According to r2SCAN with a full core hole, an O atom (neighbours Ga at 1.85 Å (which has 5 O), Ga at 1.86 Å (5 O), Zn at 1.99 Å (4 O)) in amorphous Ga-Zn oxide (Ga:Zn = 5:1) (defect-free, quenched sample 1, 1 eV broadening, energy scale calibrated to ZnO's measured peak) (remark: not checked against measurements; a learned potential made the glass) has an O K-edge absorption intensity at the top of peak 1 of 3 (as a cross section) of 0.90 Mb, an O K-edge absorption cross section at the 2nd of 3 peaks of 0.93 Mb and an O K-edge XANES peak cross-section (peak 3 of 3) of 0.47 Mb. According to HSE06 hybrid DFT, the (Si(Y) + Vac(Y)) complex in C-type yttrium oxide (q = -1, S = 1/2, 6-fold and 6-fold coordinated Y sites with mean O–Y distances of 2.28 and 2.28 Å, approximate C1 symmetry) (remark: this charge is never the stable one) has a net unpaired spin on all oxygen atoms combined of 1.02 electrons, a net unpaired spin on all silicon atoms combined of 0.00 electrons and a net unpaired spin on all yttrium atoms combined of -0.02 electrons. According to r2SCAN meta-GGA, the O atom (of those within 4 Å) whose 1s level changes most at an O vacancy (charge 0) in amorphous InGaO_x (In/Ga = 1/1) (remark: such values missed their lab check; a learned potential made the glass; some sites may ionize in a larger cell; some sites aren't minima in HSE06; some sites include a lasting rearrangement of the glass) has a mean absolute nuclear quadrupole coupling constant C_Q of oxygen-17 across 32 sites of 4.55 MHz, an unsigned ¹⁷O QCC (C_Q), min. over 32 sites of 1.58 MHz, a max abs(C_Q) of ¹⁷O over 32 sites of 6.85 MHz, a 1σ spread in the magnitude of C_Q(¹⁷O) across 32 sites of 1.41 MHz, a mean ¹⁷O abs(C_Q), 5 sites bonded to 3 Ga of 5.77 MHz and a mean absolute nuclear quadrupole coupling constant C_Q of oxygen-17 across the 11 sites bonded to 2 indium and 1 gallium neighbours of 5.08 MHz. According to r2SCAN meta-GGA, Ti at the coincidence interface of Mo(110) with Ti(0001) (one solute per 1.05 nm² of interface, lattice-matched at 15:14 surface cells with a 0.4° twist, mismatch strain of 1.4% and -0.6% taken up by Ti) (remark: not checked against measurements; an idealized interface, with no sites tried inside the Ti; the partner has distorted; a lower, rearranged form isn't counted) has a segregation energy at the most stable site, relative to a substitutional site in bulk Mo (negative = favorable segregation) of 0.18 eV. At the rev-vdW-DF2 level, the band of the bend of SiH bonded to three Si (6 modes per cell) at the reacting site after the step Si-H* + Mo(NtBu)2(NMe2)2 → Si-Mo(NtBu)2(NMe2)* + HNMe2 on H-saturated Si(100)-2×1 (two H per dimer, one on each Si) (lateral cell size 1.2 nm²) (remark: not checked against measurements; the product may have lower forms) shows a per-cell infrared absorption intensity for light polarized normal to the surface of 1.1 km/mol. According to HSE06 on r2SCAN geometries, an O atom (neighbours Ga at 1.85 Å (which has 4 O), Ga at 1.87 Å (4 O), In at 2.28 Å (6 O); 2.49 Å from the defect) at an O vacancy (charge 0; the missing O was bonded to 2 Ga and 1 Zn; nearest metals Ga at 1.6 Å, Zn at 1.7 Å, Ga at 2.2 Å, Ga at 2.6 Å and In at 3.3 Å) in amorphous 1:4:1 indium-gallium-zinc oxide (remark: such values missed their lab check; a learned potential made the glass; the sign means little, as η is near 1) has a C_Q(¹⁷O) of 3.97 MHz and an electric field gradient asymmetry parameter of 0.86. At the r2SCAN on r2SCAN+rVV10 geometries level, a surface Co atom (bonded to 9 Co, and to W of the adsorbate; level with the adsorbate-free surface's top heavy atom) beside the adsorbed product of the step WF5* → WF4* + F* (earlier: WF6 dissociates at its bond to F) on clean Co(0001) surface (surface coverage 1.19 nm⁻²) (remark: the product may have lower forms) shows a ground-state Bader charge of Co of -0.37 e, a Bader charge on Co in the core-hole state, including the charge of the hole of -0.37 e, a Co local magnetic moment (spin part, ground state) of 1.07 Bohr magnetons and a μ_spin(Co) with the core hole of 0.15 Bohr magnetons. According to r2SCAN on r2SCAN+rVV10 geometries, a Zr atom (in C6H18N3Zr; bonded to 3 N, and to 2 Ge of the surface) of the adsorbed product of the step Zr(NMe2)4 → Zr(NMe2)3* + NMe2* on bare Ge(100), with buckled dimers (p(2×2)) (coverage 0.78 per nm²) (remark: the product may have lower forms; less sure, as electrons probably drifted into a level that the hole pulls down) has a Bader charge on Zr in the core-hole state, including the charge of the hole of 1.84 e and a core-hole-induced increase in the adsorbate's Bader electron count (overestimates CT) of 0.65.